Computed values

r2SCAN+rVV10 gives the ligand transfer F* + Ga(CH3)3 → CH3* + GaF(CH3)2, which hands CH3 to a top Sn atom (originally bonded to 6 F) on (001) SnF4 (lateral cell area of 1.65 nm²) a Bader charge of the reacting Sn atom in the activated complex of 2.80 e, a Bader charge of the reacting F atom in the activated complex of -0.71 e, a Bader charge of the reacting Ga atom in the activated complex of 1.38 e and a Bader charge of the reacting C atom in the activated complex of -0.48 e.